Cs2NaInP2 (Ibam)
functional: HSE
theoretical electronic band gap: 2.00 eV

NiTaO(PO4)2 (No. 62)
functional: HSE
theoretical electronic band gap: 1.35 eV

nickel metavanadate (No. 38)
functional: HSE
theoretical electronic band gap: 3.23 eV

TlZrF5 (No. 14)
functional: HSE
theoretical electronic band gap: 5.92 eV